Simulation summary

We ran DFT (PBEsol) on Bi2IO4Pr in P4/mmm, #123 (P = 4 GPa) and found that its total magnetic moment per atom is 0.2 μB per atom.
When PtCrO2 in R-3m is calculated with DFT (PBEsol) (remark: not the ground state), the total magnetic moment per atom is 0.7 μB per atom.
We ran DFT (PBE) on CoIrMo6 in Pm-3, #200 (biaxially strained by +0.75% in the (111) plane) and found that its total magnetic moment per atom is 0.2 μB per atom.
We ran WC on half-Heusler IrMnSb (biaxially strained by +0.75% in the (111) plane) and found that its total magnetic moment per atom is 1.0 μB per atom. When unstrained IrMnSb (C1_b half-Heusler, F-43m) is measured, the saturation moment per atom is 1.27 μB.
When TmZn in Pm-3m is calculated with r2SCAN meta-GGA, the total magnetic moment per atom is 0.8 μB per atom.
When Sr2LuVO6 in Fm-3m is calculated with r2SCAN meta-GGA, the total magnetic moment per atom is 0.0 μB per atom.
We ran DFT (PBEsol) on MoTe2V in P-3m1, #164 (remark: doubtful) and found that its total magnetic moment per atom is 0.2 μB per atom.
We ran DFT (PBE) on MnPtSb in F-43m, #216 and found that its total magnetic moment per atom is 1.3 μB per atom. In the lab, it shows a saturation moment per atom of 1.38 μB (C1b, 0 K, slowly cooled from 850 C, ordered).
When cubic Laves phase Co2Nb (biaxially strained by -1.5% in the (001) plane) is calculated with DFT (PBE) (remark: doubtful), the total magnetic moment per atom is 0.0 μB per atom.
We ran DFT (PBE) on Au2InTm in Fm-3m, #225 (constrained to the TmCu2In lattice) and found that its total magnetic moment per atom is 0.3 μB per atom.
We ran PBE0 on KFeCl4 in P21/c (spins ferromagnetic) and found that its total magnetic moment per atom is 0.8 μB per atom.
When BaFe3Mn4O12 in Im-3 is calculated with PBE+U, the total magnetic moment per atom is 0.0 μB per atom.
We ran DFT-LDA on MnZnS2 in Cm (+2% biaxial strain in the (010) plane, other dimensions held) and found that its total magnetic moment per atom is 0.0 μB per atom.
When CuAu-I-type MnPt (shear strain of +1.5% between the [100] and [001] directions) is calculated with DFT (PBEsol), the total magnetic moment per atom is 0.0 μB per atom.
We ran RPBE on As4Mg7Mn in P-42m, #111 (P = 1 GPa) and found that its total magnetic moment per atom is 0.3 μB per atom.
When CuGaSn2O6 in Pmm2 is calculated with HSE03, the total magnetic moment per atom is 0.0 μB per atom.
We ran rVV10 on AsGe2S5V in P3m1, #156 (constrained to the Ge2VSbS5 lattice) and found that its total magnetic moment per atom is 0.2 μB per atom.
We ran r2SCAN meta-GGA on Cr4KMn3O12 in Im-3, #204 and found that its total magnetic moment per atom is 1.1 μB per atom.
We ran DFT (PBEsol) on Al2CoRh in P4/mmm, #123 and found that its total magnetic moment per atom is 0.0 μB per atom.
When Bi2I2SbV in P-6m2, #187 (constrained to the SbTaBi2I2 lattice) is calculated with DFT-LDA, the total magnetic moment per atom is 0.3 μB per atom.
We ran DFT (PBEsol) on Al2Li3NiO6 in C2/m, #12 and found that its total magnetic moment per atom is 0.1 μB per atom.
We ran DFT (PBEsol) on Ce2RuAlO6 in P4/mmm and found that its total magnetic moment per atom is 0.1 μB per atom.
When ordered FeS0.25Te0.75 in Pmm2, #25 (biaxially strained by +1% in the (100) plane) is calculated with DFT (PBEsol) (remark: doubtful), the total magnetic moment per atom is 0.6 μB per atom.
We ran DFT (PBE) on WVO4 in Pmma (-1% uniaxial strain along [100]) and found that its total magnetic moment per atom is 0.2 μB per atom.